r2SCAN gives ZnPtIrCa2 in Imm2 a modulus of rigidity (G) of 39.6 GPa, a tensile modulus of 104 GPa, a ν of 0.31, a crystal density of 8.64 g/cc, a K of 90.0 GPa and an elastic anisotropy index Aᵁ of 0.45. r2SCAN predicts that Ga3La2Ca in P4/mmm has a DOS at the Fermi level of 0.78 per eV per atom. r²SCAN+rVV10 predicts that TbRb3Sb2Te6 in C2/m (remark: 4f levels left out) has an energy above hull (E_hull) of 1 meV atom⁻¹ and a crystal density of 5.33 g/cc. r2SCAN predicts that CuAgS in Cmcm has a 44 component of the elastic stiffness tensor in Voigt notation of 6.5 GPa, a 55 component of the elastic stiffness tensor in Voigt notation of 15.1 GPa and a 66 component of the elastic stiffness tensor in Voigt notation of 20.9 GPa. r2SCAN predicts that BaIr3Ga2 in P6/mmm has an imaginary part of the interband dielectric function at 3 eV of 7.5 and an imaginary part of the interband dielectric function at 5 eV of 4.7. r²SCAN+rVV10 predicts that Sr2GeAsP in P2_1/m has an imaginary part of the interband dielectric function at 3 eV of 6.8 and an imaginary part of the interband dielectric function at 5 eV of 7.4. HSE06 gives C2H10N2O12S4Zn3 in C2/c a calculated band gap of 6.32 eV. r²SCAN+rVV10 shifted to the HSE06 gap predicts that PdK2Te2 in Immm has an a-axis refractive index at 589 nm of 4.87, a n (E ∥ b, λ = 589 nm) of 3.60 and a refractive index n in the crystallographic c direction at λ = 589 nm of 2.18. r2SCAN gives MnCrTa4 in P4/mmm a mean atomic volume of 15.7 Å³/atom. r2SCAN gives Ga4Pd6Sr in P-6m2 an unscreened intraband plasma energy of 3.95 eV, an energy of the lowest-lying plasmon of 11.76 eV, a quasi-static Q_LSPR (−ε_1/ε_2) at 633 nm of 0.33, an absorptance averaged over the solar spectrum in the opaque limit of 39 %, a T_vis of a 10 nm film of 28 % and a width of the hyperbolic region of 0.00 eV. r²SCAN+rVV10 gives ThCuRbTe3 in Cmcm a Rb 4p orbital occupancy per atom of 6.0, a centroid of the occupied Rb 4p PDOS (E_VBM = 0) of -11.19 eV, a Cu 3d orbital occupancy per atom of 9.8, a centroid of the occupied Cu 3d PDOS (E_VBM = 0) of -1.86 eV, a Th 6d orbital occupancy per atom of 2.5 and a Th 5f orbital occupancy per atom of 0.6. r2SCAN predicts that MgCa3O in Pm-3m has a L* of 68, a CIE 1976 a* coordinate of 5, a CIE 1976 b* coordinate of -10 and a C*_ab of 11. r2SCAN gives RbC2N7O6 in P-1 a principal EFG component V_zz at the Rb site of -2.78 ×10²¹ V/m², an EFG asymmetry parameter η at the Rb site of 0.83, a size of the Rb NMR quadrupolar coupling C_Q of 8.96 MHz and a highest pure quadrupole resonance frequency of rubidium of 4.97 MHz. r2SCAN gives Mn3Ni3S8 in R-3m a product of resistivity and electron mean free path along the least favourable axis of 27.8 ×10⁻¹⁶ Ω m² and a spin polarisation of the current of 52 %. r2SCAN gives CoPt2Cu in P4/mmm a calculated band-gap energy (incl. SOC) of 0.00 eV. r²SCAN+rVV10 predicts that Sn3Te2Se in P-3m1 has a quasi-static Q_LSPR (−ε_1/ε_2) at 633 nm of 0.18, an absorptance averaged over the solar spectrum in the opaque limit of 33 %, a T_vis of a 10 nm film of 9 %, a width of the hyperbolic region of 0.00 eV and a mean imaginary part of the interband dielectric function from 800 to 2500 nm of 37.